First-principles data

Al2AsSb (R-3m), neutral H interstitial, 28-atom cell, from the pure elements
functional: r2SCAN meta-GGA
formation enthalpy: 0.86 eV

Ir4Rh4Ni (I4/mmm)
functional: DFT (PBEsol)
density of states within about 0.2 eV of the Fermi energy: 1.219 states/eV per atom
Voigt–Reuss–Hill shear modulus: 183.9 GPa
Young's modulus E in the Hill approximation: 465.1 GPa
elastic tensor component C11: 601.1 GPa
elastic tensor component C12: 162.0 GPa
elastic tensor component C13: 233.2 GPa

Mg1 O3 V1 (Cmcm, orthorhombic), indium on the vanadium site (In_V), 1/6 substitution
functional: r2SCAN meta-GGA
lattice parameter a: 5.272 Å
cell length b: 10.23 Å
lattice constant c: 5.246 Å
avg. dopant–NN distance: 1.900 Å
change in cell volume per atom: 2.039 %

Au1 Ta5(100) slab (Cmmm, orthorhombic), t_film = 5.1 Å
functional: r2SCAN+SOC
work function φ: 4.01 eV

Ge1 Sb1 Y2(001) slab (Cmcm, orthorhombic), t_film = 6.1 Å
functional: DFT-LDA
remark: doubtful: it includes the strain energy of another functional's geometry
surface energy γ: 1.34 J/m^2

Ge4 Sn1 Sr2 Zn3 (P-4m2, tetragonal), neutral germanium-on-zinc antisite (Ge_Zn) (5-fold site), 30-atom host supercell, chemical potentials taken from the elemental phases
functional: HSE06 hybrid DFT
remark: doubtful: it includes the strain energy of another functional's geometry
formation enthalpy: 1.06 eV

HfNi4Al3 (R-3m), neutral Ni vacancy (next to 5 Al, 3 Hf and 6 Ni), 32-atom cell, from the pure elements
functional: r2SCAN meta-GGA
formation enthalpy: 0.94 eV

Co2 Fe3(110) slab (P4/mmm, tetragonal), t_film = 7.9 Å
functional: EAM (force field)
surface energy γ: 1.69 J/m^2